{"formula": "Si2GeSn", "sg": "No. 156", "xc": "PBEsol", "a-axis length [Å]": 4.045, "c-axis lattice parameter [Å]": 6.744}
{"formula": "GeSi2N4", "sg": "No. 11", "case": "(010) facet, 4.4 Å film", "xc": "HSE06@PBE", "E_vac − E_CBM [eV]": 4.78}
{"formula": "beta-magnesium silicide", "xc": "LDA", "longitudinal wave speed c_L in a polycrystal [km/s]": 7.749, "polycrystalline shear wave velocity [km/s]": 4.913, "Debye temperature (elastic) [K]": 585.0, "experiment": "Debye temperature 450 K"}
{"formula": "MnP-type palladium monosilicide", "case": "(010) facet, 13.8 Å film", "xc": "PBEsol", "mean nearest-neighbour distance [Å]": 2.401, "extent of the slab's atomic coordinates along the surface normal [Å]": 11.86, "smallest interatomic separation [Å]": 2.347}
{"formula": "SnSi7", "sg": "No. 8", "xc": "PBE0@PBE", "calculated band gap [eV]": 1.45}
{"formula": "WSSe", "sg": "No. 156", "case": "sheet, 1 layer", "xc": "vdW-DF-cx", "remark": "doubtful", "E_vac − E_CBM [eV]": 4.04}
{"formula": "In3AsSb2", "sg": "No. 44", "case": "(010) facet, 20.3 Å film", "xc": "PBE+D4", "calculated band gap [eV]": 0.18}
{"formula": "MoSeTe", "sg": "R3m", "xc": "LDA", "CBM effective mass [m0]": 0.60}
{"formula": "RuRhAl2", "sg": "No. 123", "xc": "r2SCAN", "cell volume per atom [Å3/atom]": 13.2}
{"formula": "SrMgSe2", "sg": "No. 123", "xc": "LDA", "cell volume per atom [Å3/atom]": 25.0}
{"formula": "In8Se5S3", "sg": "Pm", "case": "neutral S vacancy (site 3 of 3), 32-atom cell, from the pure elements", "xc": "PBE+D3", "remark": "doubtful: it includes the strain energy of another functional's geometry", "energy of formation [eV]": 2.47}
{"formula": "Mn2CoPd", "sg": "No. 123", "case": "(110) facet, 6.2 Å film", "xc": "PBEsol", "total magnetic moment per atom [μB per atom]": 2.20}